With rev-vdW-DF2 on r2SCAN+rVV10 geometries, we obtain for the reaction Si-Si + H2 → Si-H + H-Si of one molecule with one Si-Si bond in a-Si:H (10% H, H$_{12}$Si$_{108}$ cell) (attack on Si bonded to 4 Si at one representative 2.44 Å bond, displacing Si bonded to 4 Si at 99°, 107° and 132° to the breaking bond) (remark: barely checked against measurements; a learned potential made the glass; other bonds change too; probably about 0.2 eV too low, to judge by coupled cluster on molecules; the highest of 4 saddles) an E$_{act}$ with respect to the molecule's most favorable state next to the bond of 1.89 eV.